Relaxed structures from a DFT study of interstitial As in Ga3AlP4 (P-43m)

They can include metastable forms and reference structures, such as a clean host or a free molecule. Learned potentials proposed many of the starting structures, and made any amorphous part.

A periodic cell (Al6AsGa18P24, charge -1), relaxed in DD-RSH-CAM:
49
Lattice="-5.4595 -5.4595 5.4595 -5.4595 5.4595 5.4595 -5.4595 0 -10.9189" pbc="T T T"
Ga -8.162 -0.037 -8.176
P -6.846 1.299 -6.773
Ga -8.229 -2.89 -5.579
Ga -8.195 2.701 -5.458
Al -5.512 0.036 -5.312
P -6.895 -1.553 -4.244
P -9.637 1.355 -4.154
P -9.579 -4.147 -4.104
P -12.251 -1.392 -4.122
P -12.263 4.07 -4.106
Ga -8.514 -0.298 -2.941
Ga -10.989 -2.83 -2.727
Ga -2.713 0.064 -2.675
Ga -10.92 2.73 -2.716
As -6.424 0.44 -2.287
P -14.992 -1.363 -1.372
P -4.007 -1.42 -1.358
P -12.268 1.273 -1.444
P -9.671 -1.496 -1.337
P -9.647 4.188 -1.339
P -6.347 2.15 -0.713
Al -5.401 0.02 -0.071
Ga -8.111 -2.733 -0.038
Al -10.94 -0.026 -0.011
Ga -8.33 2.907 0.091
P -6.767 -1.319 1.283
P -9.561 1.343 1.329
P -9.484 -4.019 1.364
P -12.309 -1.36 1.362
P -4.006 1.321 1.358
P -6.817 4.196 1.429
Ga -5.445 -2.726 2.656
Ga -10.81 -2.562 2.714
Ga -8.066 0.081 2.655
Ga -10.907 2.732 2.706
Ga -5.388 2.747 2.657
Ga -13.656 -0.003 2.751
P -9.389 -1.229 4.045
P -6.716 1.387 4.037
P -6.777 -4.054 4.105
P -4.092 -1.413 4.066
P -12.236 1.347 4.066
Ga -8.171 -2.714 5.436
Al -10.891 -0.03 5.423
Al -5.461 -0.034 5.399
Ga -8.11 2.677 5.416
Al -5.464 5.435 5.44
P -9.531 1.347 6.772
Ga -8.187 -0.046 8.123

A periodic cell (Al6AsGa18P24, charge +5), relaxed in DD-RSH-CAM:
49
Lattice="-5.4595 -5.4595 5.4595 -5.4595 5.4595 5.4595 -5.4595 0 -10.9189" pbc="T T T"
Ga -8.145 0.096 -8.022
P -9.497 -1.38 -6.806
P -6.739 1.413 -6.769
Ga -8.079 -2.712 -5.494
Al -10.842 0.007 -5.443
Al -5.402 -0.003 -5.429
Ga -8.085 2.732 -5.358
P -9.444 -4.092 -4.087
P -6.79 -1.339 -4.092
P -9.498 1.36 -4.108
P -12.192 4.159 -4.142
P -12.185 -1.334 -4.049
Ga -2.692 -0.09 -2.901
Ga -10.874 -2.728 -2.708
Ga -8.156 -0.011 -2.722
Ga -13.54 0.075 -2.739
Ga -10.742 2.647 -2.632
P -14.889 -1.355 -1.357
P -9.499 -1.381 -1.381
P -4.093 -1.36 -1.361
P -12.206 1.368 -1.351
P -6.803 1.378 -1.392
P -9.509 4.138 -1.353
Ga -8.166 -2.755 -0.032
As -16.186 0.011 0.005
Al -10.833 -0.014 -0.012
Al -5.609 0 0.015
Al -2.797 0.016 -0.009
Ga -8.162 2.717 -0.033
P -9.488 1.365 1.344
P -6.729 4.074 1.279
P -9.501 -4.084 1.375
P -6.847 -1.406 1.38
P -12.175 -1.349 1.368
P -4.089 1.385 1.385
Ga -5.319 -2.625 2.622
Ga -10.983 2.621 2.61
Ga -10.869 -2.749 2.735
Ga -13.539 -0.069 2.75
Ga -8.177 -0.006 2.711
Ga -5.531 2.822 2.808
P -6.719 -4.135 4.134
P -9.5 -1.384 4.072
P -6.738 1.293 4.061
P -12.238 1.359 4.103
Al -10.838 0.008 5.409
Ga -8.143 2.59 5.363
Ga -8.142 -2.559 5.535
P -9.497 1.354 6.82

A periodic cell (Al6AsGa18P24, net moment 1 μB), relaxed in HSE06 with forces of up to 0.15 eV/Å left:
49
Lattice="-5.4595 -5.4595 5.4595 -5.4595 5.4595 5.4595 -5.4595 0 -10.9189" pbc="T T T"
Ga -8.131 -0.047 -8.151
P -6.818 1.322 -6.791
Ga -8.206 -2.873 -5.575
Ga -8.174 2.708 -5.469
Al -10.904 5.431 -5.46
Al -5.473 -0.006 -5.409
P -6.865 -1.538 -4.24
P -9.613 1.365 -4.175
P -9.552 -4.13 -4.103
P -12.246 -1.386 -4.113
P -12.265 4.064 -4.103
Ga -8.469 -0.263 -2.992
Ga -10.951 -2.804 -2.737
Ga -10.913 2.714 -2.737
Ga -2.707 0.063 -2.648
As -6.391 0.502 -2.243
P -9.611 -1.455 -1.366
P -14.98 -1.366 -1.366
P -4.036 -1.407 -1.351
P -12.26 1.283 -1.443
P -9.589 4.134 -1.373
P -6.344 2.094 -0.658
Ga -8.119 -2.728 -0.042
Al -10.918 -0.02 -0.022
Al -5.316 0 0.067
Ga -8.326 2.897 0.138
P -9.476 -4.072 1.338
P -6.786 -1.336 1.32
P -12.28 -1.372 1.36
P -9.562 1.34 1.359
P -3.978 1.352 1.432
P -6.827 4.192 1.457
Ga -5.442 -2.734 2.682
Ga -10.747 -2.575 2.658
Ga -13.638 -0.007 2.729
Ga -8.103 0.055 2.692
Ga -10.917 2.718 2.717
Ga -5.412 2.75 2.707
P -6.772 -4.061 4.123
P -4.08 -1.412 4.073
P -9.43 -1.274 4.089
P -12.254 1.344 4.074
P -6.754 1.377 4.055
Al -5.46 -0.034 5.401
Ga -8.134 2.683 5.436
Ga -8.154 -2.729 5.461
Al -10.91 -0.016 5.452
P -9.532 1.347 6.795
Ga -8.18 -0.046 8.134

A periodic cell (Al6AsGa18P24, net moment 1 μB), relaxed in DD-RSH-CAM with forces of up to 0.13 eV/Å left:
49
Lattice="-5.4595 -5.4595 5.4595 -5.4595 5.4595 5.4595 -5.4595 0 -10.9189" pbc="T T T"
Ga -8.129 -0.049 -8.148
P -6.813 1.318 -6.785
Ga -8.207 -2.874 -5.575
Ga -8.174 2.709 -5.471
Al -10.905 5.431 -5.46
Al -5.472 -0.005 -5.404
P -6.862 -1.532 -4.241
P -9.619 1.366 -4.18
P -9.556 -4.133 -4.106
P -12.243 -1.383 -4.117
P -12.262 4.067 -4.107
Ga -8.475 -0.26 -2.991
Ga -10.952 -2.804 -2.737
Ga -10.914 2.715 -2.736
Ga -2.708 0.064 -2.647
As -6.385 0.498 -2.241
P -9.616 -1.452 -1.359
P -14.984 -1.362 -1.363
P -12.257 1.279 -1.439
P -9.595 4.139 -1.371
P -4.036 -1.407 -1.346
P -6.333 2.094 -0.652
Ga -8.116 -2.728 -0.045
Al -10.921 -0.021 -0.02
Al -5.313 0 0.068
Ga -8.329 2.894 0.133
P -9.477 -4.074 1.335
P -6.783 -1.332 1.316
P -12.281 -1.369 1.358
P -9.567 1.335 1.355
P -3.978 1.348 1.431
P -6.825 4.193 1.451
Ga -5.443 -2.735 2.681
Ga -10.75 -2.577 2.658
Ga -13.638 -0.006 2.73
Ga -8.103 0.056 2.69
Ga -10.916 2.721 2.717
Ga -5.411 2.75 2.703
P -6.768 -4.064 4.127
P -4.084 -1.409 4.076
P -9.433 -1.27 4.092
P -12.248 1.339 4.076
P -6.749 1.373 4.057
Al -5.461 -0.035 5.4
Ga -8.132 2.679 5.437
Ga -8.155 -2.729 5.461
Al -10.909 -0.018 5.453
P -9.536 1.343 6.792
Ga -8.181 -0.046 8.134

A periodic cell (Al6AsGa18P24, atomic moments summing to 0.5 μB), relaxed in r2SCAN:
49
Lattice="-5.4595 -5.4595 5.4595 -5.4595 5.4595 5.4595 -5.4595 0 -10.9189" pbc="T T T"
P -6.079 0.918 -7.528
As -7.706 0.93 -6.021
Ga -8.152 -2.73 -5.489
Al -5.386 -0.114 -5.437
Al -10.908 0.015 -5.449
Ga -8.453 2.999 -5.218
P -9.473 -4.067 -4.173
P -6.801 -1.422 -4.058
P -4.117 1.351 -4.099
P -9.686 1.403 -3.943
Ga -10.76 -2.563 -2.881
Ga -8.172 0.013 -2.731
Ga -2.779 -0.049 -2.724
Ga -5.474 2.704 -2.72
Ga -10.997 2.731 -2.619
P -6.786 1.318 -1.352
P -6.846 -4.119 -1.312
P -4.106 -1.43 -1.347
P -9.526 -1.327 -1.344
P -12.314 1.321 -1.335
P -9.487 3.997 -1.322
Ga -8.203 -2.743 0.011
Al -5.451 -0.053 0.015
Al -10.924 -0.002 0.019
Al -0.057 0.047 0.037
Ga -8.147 2.642 0.023
P -6.831 -1.405 1.377
P -12.283 -1.317 1.432
P -9.552 1.331 1.392
P -4.117 1.366 1.377
P -6.84 4.055 1.386
Ga -2.846 -0.16 2.613
Ga -5.517 -2.812 2.735
Ga -8.196 -0.049 2.732
Ga -13.677 0.021 2.774
Ga -10.938 2.663 2.768
Ga -5.482 2.714 2.763
P -6.9 -4.122 4.106
P -4.168 -1.453 4.088
P -9.574 -1.386 4.107
P -6.827 1.315 4.079
Ga -8.195 2.648 5.436
Ga -8.21 -2.736 5.471
Al -10.943 -0.041 5.482
P -6.849 -1.334 6.804
P -9.576 1.33 6.825
P -6.84 4.006 6.79
Ga -8.209 -0.002 8.201
P -9.645 -1.289 9.56
